First-principles data

Crystal	Symmetry	Method	Remark	Total magnetic moment per atom [Bohr magnetons per atom]
Bi2Mg9Te6	C2	rev-vdW-DF2	-	0.00
Li2Y2Ge2Mo9O24	P3m1	r²SCAN+rVV10	the magnetic order is undecided	0.00